Simulation summary

amorphous InGaZnO4 (cooled at 270 K/ps), O atom (neighbours Ga at 1.82 Å (which has 4 O), Ga at 1.86 Å (4 O), Zn at 1.98 Å (5 O); 3.28 Å from the defect) at an O vacancy (charge 0; the missing O was bonded to 2 In and 2 Zn; nearest metals In at 1.4 Å, Zn at 2.0 Å, Zn at 2.0 Å, Zn at 3.3 Å and Ga at 3.3 Å); LAK ΔSCF on r2SCAN geometries (remark: not checked against measurements; a learned potential made the glass; the structure isn't a minimum in HSE06; includes a lasting rearrangement of the glass); ΔBE(O 1s) relative to the O mean in the defect-free film 0.05 eV
4H-silicon carbide, Va_C-Ge_Si pair, 4H polytype, charge +1, spin 1/2, on the hexagonal site of Si and the quasi-cubic site of C, about Cs symmetry, nucleus: Si with 3 C at 1.85 to 1.90 Å, with the most spin, mean of 2 alike; DD-PBE0 on HSE06 geometries (remark: the isotropic part lacks core polarization); ²⁹Si isotropic hf coupling (A_xx + A_yy + A_zz)/3 -124 MHz; axial spin-dipolar term b of the ²⁹Si A-tensor (A∥ = a_iso + 2b) -17.3 MHz